Calculated properties

Q: What does DFT (r2SCAN) give for GaIr2Ni4Fe5 (space group P1) (remark: doubtful)?
A: The formation energy is -0.16 eV per atom.

Task: estimate the DFT (r2SCAN) result for the point defect W(Si) in TaSi2 (space group P3212) (1 out of 18).
Answer: substitution energy 2.52 eV